First-principles data

crystal	case	method	lowest Wiberg bond order from Pb to the ligand's ring N	highest Wiberg bond order from Pb to the ligand's ring N	lowest Pb–O(H2O) WBI	max. WBI(Pb–OH2)
[Pb(C₃H₄N₂)₂(H₂O)₄]²⁺(aq)	distorted pentagonal pyramidal, singlet, ligand bound by 2 ring N, protonated at ring N ×2; ligand, in any protonation state: pyrazole	ωB97M-V/SMD//B3LYP-D4 with no outer waters	0.31	0.38	0.12	0.18